single Sb adatom at a close-packed step of Ir(100) by GGA-PBEsol (remark: the same calculation in r2SCAN+rVV10 missed its lab check on barriers) => upper-terrace diffusion barrier (hopping) 1.082 eV, step-edge diffusion barrier (hopping along the step's foot) 0.636 eV, Ea for step descent by hopping (initial state at the upper step edge) 1.340 eV, saddle-point energy for hopping down the step relative to the terrace-diffusion saddle point 0.234 eV
single Bi adatom at a close-packed step of W(110) by RPBE (remark: the same calculation in r2SCAN+rVV10 missed its lab check on barriers) => upper-terrace diffusion barrier (hopping) 0.532 eV, step-edge diffusion barrier (hopping along the step's foot) 0.390 eV, Ea for step descent by hopping (initial state at the upper step edge) 0.634 eV, saddle-point energy for hopping down the step relative to the terrace-diffusion saddle point 0.342 eV
single Nb adatom at a type-A step edge (square microfacet) of Co(0001) by RPBE (remark: the same calculation in r2SCAN+rVV10 missed its lab check on barriers) => upper-terrace diffusion barrier (hopping) 0.247 eV, step-edge diffusion barrier (hopping along the step's foot) 0.362 eV, Ea for step descent by hopping (initial state at the upper step edge) 0.860 eV, saddle-point energy for hopping down the step relative to the terrace-diffusion saddle point 0.956 eV, Eex for descent of the step (from the upper edge) 0.183 eV, Ehrlich-Schwoebel (ES) barrier, exchange mechanism, as descent saddle minus terrace saddle 0.279 eV
single Fe adatom at a type-A step edge (square microfacet) of Os(0001) by GGA-PBEsol (remark: the same calculation in r2SCAN+rVV10 missed its lab check on barriers) => upper-terrace diffusion barrier (hopping) 0.364 eV, step-edge diffusion barrier (hopping along the step's foot) 1.008 eV, Ea for step descent by hopping (initial state at the upper step edge) 0.622 eV, saddle-point energy for hopping down the step relative to the terrace-diffusion saddle point 0.286 eV
single Ir adatom at a type-A step edge (square microfacet) of Pt(111) by RPBE (remark: the same calculation in r2SCAN+rVV10 missed its lab check on barriers; functionals disagree on its spin) => upper-terrace diffusion barrier (hopping) 0.223 eV, step-edge diffusion barrier (hopping along the step's foot) 0.980 eV, Ea for step descent by hopping (initial state at the upper step edge) 0.539 eV, saddle-point energy for hopping down the step relative to the terrace-diffusion saddle point -0.030 eV, Eex for descent of the step (from the upper edge) 0.107 eV, Ehrlich-Schwoebel (ES) barrier, exchange mechanism, as descent saddle minus terrace saddle -0.462 eV
a single Cr adatom at a B step (with a triangular microfacet) of Hf(0001) by r2SCAN+rVV10 (remark: this method missed its lab check on barriers; the slab's magnetism may be an artefact) => upper-terrace diffusion barrier (hopping) 0.030 eV, step-edge diffusion barrier (hopping along the step's foot) 0.250 eV, Ea for step descent by hopping (initial state at the upper step edge) 1.142 eV, saddle-point energy for hopping down the step relative to the terrace-diffusion saddle point 1.179 eV, Eex for descent of the step (from the upper edge) 0.712 eV, Ehrlich-Schwoebel (ES) barrier, exchange mechanism, as descent saddle minus terrace saddle 0.750 eV